Calculated properties

GaPtTiSc (space group P4mm) by LAK -> electronic density of states near the Fermi level (within about 0.2 eV) 0.751 states/eV per atom, average vF 2.685 10⁵ m/s
Mg6GeO8 (space group Fm-3m) by r²SCAN -> ΔEf -2.8 eV atom⁻¹
B19 PtMo, -1.6% biaxial strain in the (010) plane by AM05 -> theoretical Eg 0.0 eV
Al2NbTi2 (space group Amm2) by PET-OMAD-S (machine-learned potential) -> frequency of the lowest Γ-point optical mode (negative values denote imaginary frequencies) -58.41 cm⁻¹